Calculated properties

Calculations on an N atom (bonded to 2 H and C, and to Ru of the surface; donating an H bond to O) of intact adsorbed BuNH2 on Ru(0001)-(2×2) with 0.25 ML of O in hcp sites (surface concentration Γ = 0.99 nm⁻²) with r2SCAN on r2SCAN+rVV10 geometries yield a N Bader charge (ground state) of -1.18 e, a Bader charge on N in the core-hole state, including the charge of the hole of -1.27 e and a core-hole-induced increase in the adsorbate's Bader electron count (overestimates CT) of 0.38.
With r2SCAN+rVV10//rev-vdW-DF2, we obtain for the dissociation of adsorbed CH3C(CH2)CH3 into adsorbed CH3C(CH2)CH2 and H on W(110) (remark: the same calculation in rev-vdW-DF2 missed its lab check) an intrinsic activation energy of the surface step, from the adsorbed reactant of 0.51 eV and a transition-state energy referenced to the vapor-phase reactant of -1.51 eV.
With optB88-vdW//rev-vdW-DF2, we obtain for the reaction CH3CCHCCH* → CH2CCHCCH* + H* on Al/Ir-terminated IrAl(110) (remark: the same calculation in rev-vdW-DF2 missed its lab check) an intrinsic activation energy of the surface step, from the adsorbed reactant of 0.94 eV.
Calculations on wurtzite Al0.67Sc0.33N doped with 8.33% La on the cation sites (film orientation (0001), biaxial strain +2%, one Al28Sc16La4N48 SQS, switching path: uniform, via layered hexagonal) with HSE06 on r2SCAN+rVV10 geometries yield a computed bandgap energy (at the transition state) of 2.1 eV.
Calculations on a Zn atom (bonded to 3 O; to 4 O without the defect; 2.18 Å from the defect) at an O vacancy (charge 0; the missing O was bonded to 2 Ga and 1 Zn; nearest metals Ga at 1.4 Å, Ga at 1.6 Å, Zn at 2.2 Å, Ga at 3.3 Å and In at 3.3 Å) in low-density a-InGaZnO4 model with ρ = 5.24 g·cm⁻³ with HSE06 on r2SCAN geometries (remark: such values missed their lab check; a learned potential made the glass) yield a C_Q (e²qQ/h) of ⁶⁷Zn of 46.4 MHz.
With ωB97X-D3(BJ), we obtain for the reactant complex (RC) of MoOF4(g) + cyclo[OSiH2OSiH2](g) → MoO(OSiH2OSiH2F)F3(g) (singlet; second reactant: a molecular model of a siloxane ring of two Si; surface modeled: silica) a length of the Mo–F bond that is cleaved in the reaction of 1.87 Å, a Mayer bond order of the Mo–F bond broken in the reaction of 0.84, a length of the Si–O bond that is cleaved in the reaction of 1.70 Å, a Mayer bond order of the Si–O bond broken in the reaction of 0.86, a distance between the Mo and O atoms that become bonded in the reaction of 2.30 Å and a Mo-O MBO (bond formed on reaction) of 0.23.
Calculations on an H atom (neighbours In at 1.74 Å (which has 4 O); nearest O at 2.37 and 2.73 Å) at interstitial H (charge -1; as H on metal; nearest metals In at 1.7 Å, Zn at 2.3 Å, Ga at 3.0 Å, In at 3.4 Å and In at 3.4 Å) in amorphous 2:1:1 indium-gallium-zinc oxide with HSE06 on r2SCAN geometries (remark: such values missed their lab check, which had only other elements; a learned potential made the glass; usually not the lowest form at this charge) yield a ²H NMR quadrupolar coupling parameter C_Q of 0.061 MHz and a η_Q of 0.10.
Calculations on a complex of interstitial H and an Al dopant on a Si site in low quartz (SiO2) (charge +1, spin 1/2, about C1 symmetry, nucleus: Si with 4 O at 1.60 to 1.61 Å, 3.66 Å from the atom with the most spin) with DD-PBE0 on HSE06 geometries (remark: HSE06, which gave the structure, may spread the hole too far; the isotropic part lacks core polarization) yield a ²⁹Si isotropic hyperfine coupling constant of 6.90 MHz and an axial spin-dipolar term b of the ²⁹Si A-tensor (A∥ = a_iso + 2b) of -0.33 MHz.
Calculations on gaseous CH3CH2OH (10 Pa in 100 Pa of N2) with unimolecular rate theory on ωB97M(2)//PBE0-D3(BJ) (remark: the same calculation in ωB97M-V missed its lab check on main-group rates) yield a log10(k_tot/s⁻¹) for one-step unimolecular decomposition at 100 °C of -25.1, a log10(k_tot/s⁻¹) for one-step unimolecular decomposition at 200 °C of -16.9, a log10(k_tot/s⁻¹) for one-step unimolecular decomposition at 300 °C of -11.6, a log10(k_tot/s⁻¹) for one-step unimolecular decomposition at 400 °C of -7.8 and a temperature needed for one-step unimolecular decomposition at a total rate of 0.01 s⁻¹ of 645 °C.
Calculations on the single Shockley stacking fault (1SSF) (3,1) on the (0001) plane of hexagonal SiC (P6_3mc, #186) (4H polytype, Zhdanov symbol read towards the Si-terminated face, out-of-plane strain of −3% (compressive), enthalpy at that constant stress, fault-fault separation of 49 Å) with r2SCAN meta-GGA (remark: not checked against measurements; a shift away from the gap comes only from the repetition) yield a computed decrease in band gap of 0.279 eV, a ΔE_v relative to the perfect crystal of -0.008 eV and an E_CBM − E_CBM(perfect crystal) of -0.287 eV.
Calculations on the reaction Rh(MeCp)(chd)* → Rh(MeCp)* + chd* on Rh(111) (chd: 1,3-cyclohexadiene) with harmonic transition-state theory on RPBE//rev-vdW-DF2 (remark: the saddle is mainly another motion than the bond's breaking) yield a log10(k_rev/s⁻¹) at 300 °C, per site at unit coverages of -10.4 and a log10 γ at 300 °C, γ = reaction probability per gas-surface collision of -18.3.
Calculations on the reaction AlH(CH3)2Cl* + CoCl* → AlH(CH3)Cl* + Co(CH3)Cl* on the Al/Co-terminated CoAl(110) surface with harmonic transition-state theory on rev-vdW-DF2 (remark: this method missed its lab check on barriers; only an estimate, as no saddle converged; further bonds break past the saddle) yield a log10(k_rev/s⁻¹) at 300 °C, per site at unit coverages of 4.4.